Simulation summary

bridged organosilica glass (SiCOH) with 25% CH2 and 75% O bridges (simulated as Si32C16O48H32), reaction Si-C + H2 → Si-H + H-C of one molecule with one Si-C bond, prior to cleavage of a single 1.88 Å Si–C bond chosen for a low-lying transition state, molecule next to it, target Si bearing 1 O and 3 C, departing C bearing 2 H and 2 Si at 107°, 108° and 117° to that bond / r²SCAN+rVV10 (remark: the glass is a bond-switching model) / Si–C distance (attacked atom to leaving atom) 1.88 Å / distance from the molecule-derived attacking H to the attacked Si site 3.61 Å / H···H distance (attacking atom of the molecule to transferred atom) 0.74 Å / distance d(C–H) between the leaving and transferred atoms 3.97 Å
a-SiCN:H with 39 at.% H (modeled as Si36N22C28H54), reaction Si-CH3 + HBr → Si-Br + CH4 of one molecule with one Si-CH3 bond, prior to cleavage of a single 1.88 Å Si–C bond chosen for a low-lying transition state, molecule next to it, target Si bearing 1 N and 3 C, departing C bearing 3 H and 1 Si at 106°, 112° and 116° to that bond / r²SCAN+rVV10 (remark: the glass is a bond-switching model) / Si–C distance (attacked atom to leaving atom) 1.89 Å / separation between the Si under attack and the incoming molecule's Br 3.78 Å / d(Br_molecule–H_transferred) 1.43 Å / distance d(C–H) between the leaving and transferred atoms 2.71 Å
SiOCN (amorphous, 11 at% H, model formula Si40O40N18C10H14), reaction Si-C + HF → Si-F + H-C of one molecule with one Si-C bond, cleavage product of one typical scissile bond (1.84 Å), from attack at Si bearing 1 O and 3 C, leaving-group C attached to 2 H and 2 Si at 105°, 109° and 114° to the original bond / r²SCAN+rVV10 (remark: the glass is a bond-switching model) / Si–C distance (attacked atom to leaving atom) 3.29 Å / separation between the Si under attack and the incoming molecule's F 1.61 Å / d(F_molecule–H_transferred) 2.29 Å / distance d(C–H) between the leaving and transferred atoms 1.09 Å
methylated silica glass (SiCOH) with equal numbers of methyl groups and Si atoms (simulation cell Si22C22O33H66), reaction Si-CH3 + H2 → Si-H + CH4 of one molecule with one Si-CH3 bond, at one 1.85 Å bond picked for a low product, with the attacked Si bonded to 3 O and 1 C, and the leaving C to 3 H and 1 Si at angles of 110°, 110° and 113° to the bond, with the molecule beside it, before it reacts / r²SCAN+rVV10 (remark: the glass is a bond-switching model) / Si–C distance (attacked atom to leaving atom) 1.85 Å / distance from the molecule-derived attacking H to the attacked Si site 3.21 Å / H···H distance (attacking atom of the molecule to transferred atom) 0.74 Å / distance d(C–H) between the leaving and transferred atoms 3.11 Å
SiBCN (amorphous, 8 at% H, model formula Si28B24N54C8H10), reaction Si-C + H2 → Si-H + H-C of one molecule with one Si-C bond, at one 1.77 Å bond picked for a low transition state and for a low product, with the attacked Si bonded to 2 N and 1 C, and the leaving C to 1 B and 2 Si at angles of 110° and 117° to the bond, in the product / r²SCAN+rVV10 (remark: the glass is a bond-switching model; other bonds change too; the attacked bond doesn't fully break) / Si–C distance (attacked atom to leaving atom) 1.90 Å / distance from the molecule-derived attacking H to the attacked Si site 1.48 Å / H···H distance (attacking atom of the molecule to transferred atom) 2.69 Å / distance d(C–H) between the leaving and transferred atoms 1.11 Å
a-SiC:H with 42 at.% H (modeled as Si40C44H60), reaction Si-CH3 + H2O → Si-OH + CH4 of one molecule with one Si-CH3 bond, at one 1.85 Å bond picked for a low transition state, with the attacked Si bonded to 4 C, and the leaving C to 3 H and 1 Si at angles of 105°, 111° and 116° to the bond, with the molecule beside it, before it reacts / r²SCAN+rVV10 (remark: the glass is a bond-switching model) / Si–C distance (attacked atom to leaving atom) 1.85 Å / separation between the Si under attack and the incoming molecule's O 3.37 Å / d(O_molecule–H_transferred) 0.97 Å / distance d(C–H) between the leaving and transferred atoms 4.07 Å
Si27C18O45H54 supercell representing low-k OSG (SiCOH) with 2 terminal methyls per 3 Si, reaction Si-CH3 + HF → Si-F + CH4 of one molecule with one Si-CH3 bond, prior to cleavage of a single 1.83 Å Si–C bond chosen for a low-lying transition state, molecule next to it, target Si bearing 3 O and 1 C, departing C bearing 3 H and 1 Si at 109°, 110° and 113° to that bond / r²SCAN+rVV10 (remark: the glass is a bond-switching model) / Si–C distance (attacked atom to leaving atom) 1.83 Å / separation between the Si under attack and the incoming molecule's F 3.52 Å / d(F_molecule–H_transferred) 0.95 Å / distance d(C–H) between the leaving and transferred atoms 3.65 Å